Computed values

Calculations on the band of the Si-O stretch of OH bonded to Si (mixed with the motion of the slab's own bonds; 2 modes per cell) at the reacting site after the step O-MoCl4* + H2O → O-MoCl3(OH)* + HCl (earlier: MoCl5 binds at O-H and loses Cl as HCl) on SiO2(101) (α-cristobalite, 4.9 single silanols/nm²) (1.6 nm² supercell) with r2SCAN+rVV10 (remark: the product may have lower forms) yield a ⟨d⟩ of the stretching bonds of 1.630 Å, a Cartesian interatomic force constant along the bond of 25.6 eV/Å² and a share of the assigned vibration in the band of 64 %.
With HSE06, we obtain for an interstitial N2 molecule in amorphous In-Ga-Zn oxide (In:Ga:Zn = 10:1:1) (at a site beside a void where it rests at charge 0 as an N2 molecule, with N bonded to Zn at 2.47 Å, and N bonded to In at 2.63 Å, Fermi level at the conduction band minimum, against N2 gas) (remark: a learned potential made the glass; not checked against measurements; without dispersion; one site in one model) a charged-state formation energy (q = 0) of 1.21 eV.
With scalar-relativistic r2SCAN, we obtain for a two-atom system of uncharged Li and N in free space (lowest electronic state found, unrestricted calculation) a 2M_S at R = 0.6 Å of 0.00, a 2M_S at R = 0.7 Å of 0.00, a 2M_S at R = 0.8 Å of 0.00, a 2M_S at R = 0.9 Å of 0.00, a 2M_S at R = 1 Å of 0.00 and a 2M_S at R = 1.1 Å of 2.
Calculations on gaseous NiO2 (name: nickel dioxide) with r2SCAN-D4//ωB97X-D3(BJ) (remark: not checked against measurements; the double hybrid and the other functionals disagree; a ground state's spin is unsure) yield a VDE of the anion of 3.19 eV.
With rev-vdW-DF2, we obtain for a stack of α-In2Se3-type Ga2Se3 (fourfold side down), α-In2Se3-type Ga2Se3 (fourfold side down) and α-In2Se3-type Ga2Se3 (fourfold side up) (bottom to top) in AbBcA BaAcB AcBbA stacking (sites lettered from the bottom, anions in capitals) (remark: not checked against measurements; rough, as the gap is nearly or fully closed) a valence-band maximum (VBM) vs. vacuum above the slab of -5.033 eV and a conduction band edge E_c relative to the vacuum level on the upper side of -4.986 eV.
Calculations on the first intermediate in the aqueous cleavage of the Si-Si bond of SiH2(OH)-SiH2PH2 (a cluster model of phosphorus-doped silicon) by HF2⁻ (3 further explicit waters, etchant at 1 mol/L, associative path; at this point: adduct) with B3LYP-D4/C-PCM yield an internuclear distance of the scissile Si–Si bond to the leaving group of 2.358 Å, a silicon–fluorine distance in the new bond of 1.775 Å and a ∠(new bond, bond to LG) of 89 degrees.
With HSE06 ΔSCF on r2SCAN geometries, we obtain for an O atom (neighbours Ga at 1.81 Å (which has 4 O), Zn at 1.89 Å (4 O), Zn at 1.93 Å (4 O)) in low-density a-InGaZnO4 model with ρ = 4.75 g·cm⁻³ (pristine structure from quench run 8) (remark: not checked against measurements; a learned potential made the glass) a XPS chemical shift ΔE_b of the O 1s level relative to its mean in the defect-free film of -0.50 eV.
With scalar-relativistic r2SCAN, we obtain for an isolated pair of neutral Mn and Ag atoms (lowest electronic state found, relative to the separate atoms) (remark: not checked against measurements) a V(r = 0.25 Å) of 11879.9 eV, a V(r = 0.3 Å) of 7620.7 eV, a V(r = 0.35 Å) of 5123.0 eV, a V(r = 0.4 Å) of 3568.4 eV, a V(r = 0.45 Å) of 2562.2 eV and a V(r = 0.5 Å) of 1891.0 eV.